formula & space group & functional & near-Fermi-level density of states (DOS, window half-width ≈ 0.4 eV) [states/eV per atom] \\
\hline
delta-MoN & P63mc & revPBE & 0.400 \\